Q: What does rev-vdW-DF2 give for the MoSi2(110) surface step MoO2Br2(a) → MoO2Br(a) + Br(a) (tetragonal phase, Mo/Si-terminated) (remark: it probably has a faster way to split)?
A: The Mo–Br distance in the transition state, breaking bond is 3.48 Å, the ν‡ (magnitude of the imaginary frequency, fixed slab) is 42 cm⁻¹, the net QTAIM charge on the adsorbate in the transition state is -1.55 e and the ZPE correction to E_a,fwd is -0.03 eV.

Task: estimate the rev-vdW-DF2 result for the elementary step MoO2Br2* → MoO2Br* + Br* on NH-covered Mo(110) with 10.7 preadsorbed NH per nm² (1.12 nm² cell) (remark: the layer rearranges into a higher form than its reference, and a lower one may exist).
Answer: Mo–Br distance in the transition state, breaking bond 3.79 Å, ν‡ (magnitude of the imaginary frequency, fixed slab) 29 cm⁻¹ and net QTAIM charge on the adsorbate in the transition state -1.86 e